Computed values

Within MACE-MPA-0 (machine-learned potential), Cs2CdSnTeSe3 in Cm is found to have a lowest optical-branch frequency at the BZ center (negative for an imaginary mode) of 20.91 cm^-1. CuZnAs in P63mc was studied in SevenNet-0 (machine-learned potential), where its lowest optical-branch frequency at the BZ center (negative for an imaginary mode) equals -50.73 cm^-1. Ag3Rh3Ni6Al4 in Cm was studied in DFT-PBEsol, where its lowest optical-branch frequency at the BZ center (negative for an imaginary mode) equals 81.66 cm^-1. C14H16Cu2N8S4 in P-1 (at p = 1 GPa) was studied in CHGNet 0.3.0+D3(BJ) (machine-learned potential), where its lowest optical-branch frequency at the BZ center (negative for an imaginary mode) equals 43.66 cm^-1.